DFT results

* hexagonal Sr(10-11) grown on monoclinic MgMoO<sub>4</sub>(110): r2SCAN+rVV10 (remark: this method failed a lab check: work of separation) W<sub>sep</sub> 1.56 J m-2
* tetragonal TaO<sub>2</sub>(100) grown on trigonal AlAsO<sub>4</sub>(01-12), lattice match 2: r2SCAN+rVV10 (remark: this method failed a lab check: work of separation) W<sub>sep</sub> 1.75 J m-2
* tetragonal TiAl(001) grown on orthorhombic Cd<sub>2</sub>GeAs<sub>4</sub>(001), lattice match 2: r2SCAN+rVV10 (remark: this method failed a lab check: work of separation) W<sub>sep</sub> 3.23 J m-2
* Al<sub>3</sub>Sc(111) in contact with ThO<sub>2</sub>(111): r2SCAN+rVV10 interfacial separation 2.11 angstrom
* tetragonal Ca<sub>4</sub>P<sub>2</sub>O(001) on trigonal SiO<sub>2</sub>(01-11): r2SCAN+rVV10 with HSE06 band edges valence band offset E<sub>v</sub>(Ca<sub>4</sub>P<sub>2</sub>O) − E<sub>v</sub>(SiO<sub>2</sub>) 4.53 eV
* W<sub>3</sub>Ti/a-HfO<sub>2</sub>: r2SCAN with HSE06 band edges (remark: a learned potential made the glass; doubtful) Schottky barrier to the valence band 4.07 eV
* cubic BaSe(100) grown on tetragonal Sr<sub>4</sub>P<sub>2</sub>O(001): r2SCAN+rVV10 W<sub>sep</sub> 1.09 J m-2, smallest cross-interface atomic separation 3.00 angstrom, interface dipole Δ 0.331 eV
* bilayer with MoSTe on top of MoSi<sub>2</sub>N<sub>4</sub>: r2SCAN+rVV10 with HSE06 band edges conduction band offset E<sub>c</sub>(MoSTe) − E<sub>c</sub>(MoSi<sub>2</sub>N<sub>4</sub>) 0.367 eV
* Ru<sub>3</sub>La/a-Al<sub>2</sub>O<sub>3</sub>: DFT (r2SCAN) (remark: a learned potential made the glass; this method failed a lab check: effective work function on HfO₂) effective work function of the metal on the dielectric 3.53 eV
* AgNb on amorphous HfO2: DFT (r2SCAN) (remark: a learned potential made the glass) separated-electrode WF 3.92 eV, W<sub>sep</sub> (unrelaxed) 0.858 J m-2
* Mg<sub>3</sub>Ga<sub>2</sub>Se<sub>6</sub> (space group No. 146): DFT (r2SCAN) magnetic moment 0.00 μB/atom
* bilayer with BN on top of MoSi<sub>2</sub>N<sub>4</sub>: HSE06 with r2SCAN's spin-orbit shift theoretical energy gap of MoSi<sub>2</sub>N<sub>4</sub> 2.40 eV, theoretical energy gap of BN 5.65 eV
* I4/m Ti5Te4(100) on F-43m ScNiSb(110): r2SCAN+rVV10 smallest cross-interface atomic separation 2.50 angstrom, interface dipole Δ -0.142 eV
* I41/amd Sn(110) on P4/nmm BaZrN2(001): r2SCAN+rVV10 smallest cross-interface atomic separation 2.24 angstrom, interface dipole Δ 3.55 eV
* hexagonal Ti(0001) grown on tetragonal Bi<sub>2</sub>O<sub>2</sub>Se(103): r2SCAN+rVV10 smallest cross-interface atomic separation 1.89 angstrom, interface dipole Δ 0.529 eV
* Ag(111) in contact with Ta<sub>2</sub>C(0001): r2SCAN+rVV10 W<sub>sep</sub> 3.24 J m-2, W<sub>ad</sub> (capped at 2γ_metal) 2.48 J m-2, contact angle (CA) 0 degrees, interfacial separation 2.41 angstrom